Calculated properties

[PET-MAD-S 1.6 (machine-learned potential)] Zr₄PdPt₃Ge₄ (#215): shear modulus (Hill average) = 50.15 GPa, Young's modulus (Hill average) = 134.6 GPa, elastic constant C11 = 188.8 GPa, elastic constant C12 = 118.8 GPa, elastic constant C44 = 63.85 GPa, Poisson's ratio (Hill average) = 0.342
[PET-MAD-S 1.6 (machine-learned potential)] LuRuIn5 (P4/mmm): shear modulus (Hill average) = 37.65 GPa, Young's modulus (Hill average) = 97.16 GPa, elastic constant C11 = 130.3 GPa, elastic constant C12 = 36.98 GPa, elastic constant C13 = 61.38 GPa, elastic constant C33 = 116.2 GPa
[PET-OMat-S (machine-learned potential)] BeZn₂HgTe₄ (#111): shear modulus (Hill average) = 21.43 GPa, Young's modulus (Hill average) = 55.23 GPa, elastic constant C11 = 62.44 GPa, elastic constant C12 = 34.38 GPa, elastic constant C13 = 34.23 GPa, elastic constant C33 = 61.57 GPa
[PET-OMat-S (machine-learned potential)] HfTiWSn (#99): shear modulus (Hill average) = 52.33 GPa, Young's modulus (Hill average) = 139.2 GPa, elastic constant C11 = 203.7 GPa, elastic constant C12 = 114.0 GPa, elastic constant C13 = 109.3 GPa, elastic constant C33 = 162.3 GPa